## Bi4InSe7 in P-3m1, neutral point defect In_i, 36-atom cell, chemical potentials of the pure elements
HSE06+D3(BJ) results
remark: doubtful: it includes the strain energy of another functional's geometry
formation energy: 0.25 eV

## Zn2Cu2Au2Pd(0 0 1) slab in C2/m, t_film = 12.5 Å
HSE06 results
remark: doubtful
density of states within about 0.2 eV of the Fermi level: 0.242 states/eV per atom

## Zn3Cd3SeTe5 in P1, point defect In_Cd (site 2 of 3), 1-in-6 replacement
r2SCAN results
remark: doubtful
substitution energy: 0.98 eV

## ordered Hf0.6Ti0.4S0.4Se1.6 in C2/m, two-dimensional structure, 2-layer
rVV10 results
remark: doubtful: the gap is so narrow that the bands may be crossed or inverted
theoretical smallest direct gap: 0.067 eV

## ZnIrY in Cmcm
r2SCAN results
density of states within about 0.4 eV of the Fermi level: 0.455 states/eV per atom

## IrTaSi(0 0 1) slab in Pnma, t_film = 10.9 Å
LDA results
work function: 4.75 eV

## Ru6NbTi in P4/mmm
rev-vdW-DF2 results
density of states within about 0.4 eV of the Fermi level: 1.174 states/eV per atom

## Ti4GeN3 in P63/mmc, point defect Sn_Ge, x_Sn = 16.7%
r2SCAN results
density of states within about 0.4 eV of the Fermi level: 0.451 states/eV per atom

## Ru2FeB3 in R32
HISS results
remark: doubtful: the result may have an error that comes from the set-up or the analysis
highest zone-centre vibration of the computed cell: 664.6 cm⁻¹

## YVGe in P4/nmm, (100) surface, 3.9 Å film
PBEsol+DMFT results
largest lasting moment of a d shell in the paramagnet: 1.303 μB
largest instantaneous moment of a d shell: 2.284 μB
mass enhancement of the quasiparticles: 2.263

## ordered AlP0.5As0.5 in P-1
LDA results
density of states within about 0.4 eV of the Fermi level: 0.217 states/eV per atom

## Hf2YN3(11-20) slab in P-3m1, t_film = 4.9 Å
r2SCAN results
mean distance to the nearest neighbour: 2.208 Å
distance between the film's outermost nuclei: 3.719 Å
shortest distance between two atoms: 2.123 Å

## PtSn3S6Se2 in P3m1, neutral point defect Pt_S (site 2 of 6), 36-atom cell, chemical potentials of the pure elements
HSE06+D3(BJ) results
remark: doubtful: it includes the strain energy of another functional's geometry
formation energy: 1.50 eV

## Nb2HfGe, (001) slab, ~8 Å thick, indexed on the ordered crystal's axes, outermost Nb replaced by V
BEEF-vdW results
work function: 4.29 eV

## Ni7Sn in P-6m2, Au substituting for Ni (site 1 of 3), 1 in 21
r2SCAN results
substitution energy: -0.08 eV

## BaLaAu4 in I-4m2, (100) surface, 4.2 Å film
r²SCAN+SOC results
work function: 3.29 eV

## Ni6Pt5V in Immm, neutral point defect Vac_Pt (site 3 of 3), 36-atom cell, chemical potentials of the pure elements
HSE06 results
remark: doubtful: it includes the strain energy of another functional's geometry
formation energy: 2.28 eV

## Au5Ca4Si3 in Cm, neutral point defect V_Ca (next to 6 Au, 4 Ca and 6 Si), 36-atom cell, chemical potentials of the pure elements
PBEsol results
formation energy: 2.93 eV

## TiZrMgO5(0 0 1) slab in C2/m, t_film = 10.2 Å
r2SCAN results
electron affinity: 3.62 eV

## ScHfCoZn in P4mm
PBEsol results
net magnetic moment: 0.08 μB per atom

## Sn2Au3Sb2 in C2/m, point defect Pd_Au (7-fold site), 1-in-12 replacement
r²SCAN+SOC results
density of states within about 0.4 eV of the Fermi level: 0.403 states/eV per atom

## Ni2Co2Fe(1 1 0) slab in I4mm, t_film = 3.5 Å
PBEsol results
density of states within about 0.2 eV of the Fermi level: 1.419 states/eV per atom
spin polarisation near the Fermi level: -71.98 %
largest spin moment on one atom: 2.922 μB

## Al6Au2Ba2Si3 in I4mm, neutral point defect V_Al (5-fold site), 26 atoms/cell
r2SCAN results
mean outward shift of the defect site's first shell of neighbours: -0.009 Å
largest shift of a host atom: 0.184 Å

## 1T-SiTe2, point defect Se_Si, x_Se = 25%
rVV10 results
density of states within about 0.4 eV of the Fermi level: 0.515 states/eV per atom